crystal; space group; theory; direct absorption onset at α = 1 μm⁻¹ [eV]; computed optical absorption onset relative to Eg [eV]; direct absorption onset at α = 10 μm⁻¹ [eV]; absorption coefficient at 589 nm from direct transitions [per μm]; maximum theoretical PV efficiency for a 0.5-micrometer-thick absorber (direct absorption only) [%]
trigonal BiZrSbO6; P-31c; r2SCAN shifted to the HSE06 gap + SOC; 3.33; 0.18; 4.05; 0.00; 2.1